Computed values

crystal & symmetry & system & method & result \\
\hline
Ta$_{2}$Nb$_{5}$ & I4/mmm & neutral vacancy on the Nb sublattice (V$_{\mathrm{Nb}}$) (site 1 of 3), 35-site supercell & hybrid DFT (HSE06) & DOS within ~0.4 eV of E$_{F}$ 1.127 states/eV per atom \\
Cs$_{2}$TcF$_{6}$ & P$\bar{3}$m1 & neutral vacancy on the F sublattice (V$_{\mathrm{F}}$), 27-site supercell & DFT-LDA & DOS within ~0.4 eV of E$_{F}$ 0.973 states/eV per atom \\
Ti2NbVO8 & Immm & - & PBEsol+DMFT & highest long-lived on-site d-electron moment in the paramagnetic (PM) phase 1.908 μ_B; max. d-shell μ$_{inst}$ 2.155 μ_B \\
ordered In0.25Ga0.25Al0.5P & Amm2 & - & hybrid DFT (HSE06) & calculated widest band gap in the vicinity of the Fermi level 2.156 eV; calculated HOMO-LUMO gap 2.156 eV \\